Crystal, Space group, System, Functional, Volume [Å³/atom]
Hf2Ge, I4/mcm, +1.5% uniaxial strain along [001], r2SCAN, 19.4
ZnTeSe2, C2/m, -, rev-vdW-DF2, 24.0
HfNb3C2P2, P3m1, -, PBEsol, 13.6
NaTbSe2, R-3m, -3% biaxial strain in the (11-20) plane, MACE-MPA-0 (machine-learned potential), 25.3